Computed values

| Crystal | Space group | Case | Functional | Remark | Result |
|---|---|---|---|---|---|
| Pca2_1 Hf0.5Zr0.5O2(001) ferroelectric capacitor with Ni(001) electrodes under short-circuit boundary conditions | - | 10 cation layers, ordered cation arrangement, fcc nickel pseudomorphic to the film, single ferroelectric domain, abrupt junctions, P relative to centrosymmetric cubic fluorite | r2SCAN+rVV10 | the same calculation in HSE06 missed its lab check | n-type Schottky barrier with polarisation pointing away from the interface 1.94 eV; electron Schottky barrier height with polarization pointing toward the interface 2.41 eV; p-type Schottky barrier with polarisation pointing away from the interface 2.66 eV; hole barrier height for polarization directed toward the interface 2.19 eV |
| OH-terminated m-HfO2(-111) (terminal OH: 2.3 nm⁻², bridging OH: 2.3 nm⁻²) | - | C atom (in C3NiO3; bonded to O and Ni; one of 2 alike) of the adsorbed product of the step Ni(CO)4 → Ni(CO)3* + CO, adsorbed at an areal density of 0.76/nm² | PBEsol ΔSCF on r2SCAN+rVV10 geometries | its lab check passed, but had no case like this; the product may have lower forms; less sure, as electrons probably drifted into a level that the hole pulls down | C 1s binding energy (referenced to the vacuum level of the adsorbate-free surface, calibrated to one measured line) 292.36 eV |
| niobium-doped In2O3 (Ia-3) containing 4.8×10²⁰ cm⁻³ of substitutional Nb_In (1.56% of that sublattice) | - | periodically repeated neutral dopants, site with 6 O neighbors and point symmetry 2, r2SCAN lattice constants of the pristine host, no SOC | LAK on r2SCAN geometries | not checked against measurements; the Fermi level is uncertain | εF − εc 1.144 eV |
| a regular Si-O bond near the interface of Si4O5N2 on Si(001) | - | 1.4 Å into the amorphous Si4O5N2 from interface 1, total charge 0, reaction: among the atoms of Si-O + H2, a step that breaks H-H and forms Si-H and O-H | HISS + transition-state theory with a kT/h prefactor | one path at one site in one model; a more direct path may be much lower; not checked against measurements | log10 kf (kf in s⁻¹, ZPE-corrected) at 125 °C -24.8; log10 kf (kf in s⁻¹, ZPE-corrected) at 400 °C -9.1 |
| a shorted capacitor of polar (Pca21) Hf0.5Zr0.5O2 (001) between Rh(001) electrodes | - | 8 cation planes thick, ordered alloy, fcc Rh strained to fit the film, abrupt single-domain model, polarization counted from cubic fluorite | self-consistent HSE06 on r2SCAN+rVV10 geometries | not checked against measurements; the electrode is strained by up to 6.2%; an electrode reconstructed; a hybrid is unreliable in the metal | out-of-plane electric field E_film (negative if opposed to the polarization P) 3.9 MV/cm |
| Al4AsSb3 | #215 | F substitutional on Sb (F_Sb), ordered alloy | DD-RSH-CAM | spin-orbit coupling matters here, and is left out | (2+/0) CTL above the VBM 0.33 eV; (2+/0) CTL below the CBM 1.14 eV |
| HZO | #7 | Sb substitutional on Hf (Sb_Hf), polar orthorhombic phase, Hf and Zr in alternate (001) planes, charge 0, spin 1/2, about C1 symmetry, nucleus: Sb with 6 O at 2.02 to 2.33 Å, part of the defect and with the most spin | DD-PBE0 on HSE06 geometries | this charge is never the stable one | ¹²¹Sb NQCC -82.8 MHz; integrated spin magnetization in the atom's Voronoi volume 0.331 electrons |
| Li atom inserted into amorphous Ni50Ta50 | - | relaxation started from the biggest holes in the network, averaged over sites | r²SCAN | not checked against measurements; a learned potential made the glass | dissolution energy relative to bulk Li 1.20 eV; solution energy at the easiest hop's saddle against bulk Li 2.35 eV |